First-principles data

CsF6Sb (R-3, no. 148)
functional: r2SCAN+rVV10
formation enthalpy: -2.84 eV per atom

LuPo (Fm-3m)
functional: r2SCAN+rVV10
formation enthalpy: -0.83 eV per atom

BaZn7S8 (P-4m2)
functional: DFT (r2SCAN)
formation enthalpy: -1.14 eV per atom

AlBe2Ir (Fm-3m, no. 225)
functional: DFT (PBE)
formation enthalpy: -0.38 eV per atom

Tc3Ti (Fm-3m, no. 225)
functional: DFT (r2SCAN)
formation enthalpy: -0.26 eV per atom

InO6RhSr3 (R-3c, no. 167)
functional: r2SCAN+rVV10
formation enthalpy: -2.44 eV per atom

Be2F3O3V (C2, no. 5)
functional: DFT (r2SCAN)
formation enthalpy: -3.03 eV per atom

Al3GaPt2 (P-4m2, no. 115)
functional: r2SCAN+rVV10
formation enthalpy: -0.85 eV per atom

AuNiSr4 (Pmc2_1, no. 26)
functional: DFT (r2SCAN)
formation enthalpy: -0.26 eV per atom

Cu2Ge2Th (I4/mmm, no. 139)
functional: DFT (r2SCAN)
formation enthalpy: -0.52 eV per atom

BiPt2Sb (P-6m2, no. 187)
functional: DFT (r2SCAN)
formation enthalpy: -0.34 eV per atom

Li2MgBr4 (Pc)
functional: DFT (r2SCAN)
formation enthalpy: -1.70 eV per atom